Simulation summary

formula & space group & system & method & result \\
\hline
ZrVC2 & R-3m & - & DFT-r2SCAN & formation energy -0.66 eV/atom \\
Ba2TeBr2 & P-3m1 & temperature: 300, mass of: Br, mass: 35.5 & Boltzmann equation in r2SCAN+rVV10, with Br's mass set to 35.5 & off-diagonal share of the phonon thermal conductivity at 300 K from r2SCAN Boltzmann transport with one atomic species assigned a different mass 3.39 %; four-phonon scattering fraction for heat-carrying modes at 300 K from the Boltzmann transport equation with r2SCAN and an altered atomic mass for one element 10.8 %; phonon MFP at 50% κL accumulation at 300 K from the r2SCAN BTE with the atomic mass of one element modified 24.2 nm; κph,a (300 K, r2SCAN BTE, modified mass for one atomic species) 1.98 W/(m·K); b-axis lattice thermal conductivity at 300 K (BTE, r2SCAN) with the atomic mass of one element changed 1.98 W/(m·K); κL along c at 300 K (r2SCAN BTE, mass of one atomic species changed) 2.25 W/(m·K) \\
Ga2AlN3 & Imm2 & - & ensemble Monte Carlo (on r2SCAN's valleys corrected by HSE06) & electron drift velocity under an applied field of 300 kV/cm 2.46 10⁷ cm/s \\
InAsS4 & P2/m & - & Boltzmann equation in r2SCAN+rVV10 & proportion of κL due to wave-like phonon tunnelling at 300 K (Boltzmann equation, r2SCAN) 3.29 %; r2SCAN+vdW average phonon linewidth-to-frequency ratio at 300 K 4.1 % \\